First-principles data

Sr2Ag (space group Pnnm), at 2 GPa; DFT-PBEsol (remark: without LO-TO splitting); highest Γ-point phonon frequency: 146 cm^-1
RhO2F6 (space group #2); rVV10 (remark: without LO-TO splitting); highest Γ-point phonon frequency: 1558 cm^-1